Simulation summary

Sc₂ZrPd (space group P4/mmm), (001) plane strained biaxially by +0.5%; DFT (PBEsol); mean Fermi velocity: 3.050 10⁵ m/s; energy relative to the unstrained cell: 0.475 meV/atom; mean in-plane stress, positive in tension: 0.668 GPa
La4Pt2Pd2As3P (space group C2); DFT (r2SCAN); volume: 22.2 Å³ per atom
ordered Mg₀.₂₅Cd₀.₂₅Zn₀.₅S (space group R3m); DFT (PBEsol); volume: 21.4 Å³ per atom
YRh₂B₂C (space group I4/mmm), under an applied pressure of 20 GPa; DFT (r2SCAN); density of states within about 0.2 eV of the Fermi level: 0.300 states/eV per atom
Ba3ScFe2O9 (space group P-3m1); DFT (PBEsol); energy of formation: -2.38 eV per atom
BaTiSe3 (space group P3m1); DFT (r2SCAN); energy of formation: -1.41 eV per atom
C₂₆H₁₂Se₈ (space group P1̄); PET-MAD-S 1.6+D3(BJ) (machine-learned potential); lowest optical phonon at the zone centre (negative if imaginary): 19.04 cm⁻¹
Ga₂Al₅P₇ (space group R3m); PET-OMat-S (machine-learned potential) (remark: without LO-TO splitting); top optical phonon: 465 cm⁻¹
tetragonal cesium lead tribromide, [001] axis strained uniaxially by -1%; B3LYP; calculated smallest direct gap: 3.169 eV
silicon monotelluride (space group Cmc2₁), relaxed from Cmc2_1; DFT (LDA); shear modulus (Hill average): 21.21 GPa; Young's modulus (Hill average): 52.47 GPa; Poisson's ratio (Hill average): 0.237
ordered InP₀.₅Sb₀.₅ (space group P4̄m2), under an applied pressure of 1.5 GPa; DFT (r2SCAN); change in volume: -2.405 %
LiAgIn₂Se₄ (space group I4̄); DFT (PBEsol); volume: 26.5 Å³ per atom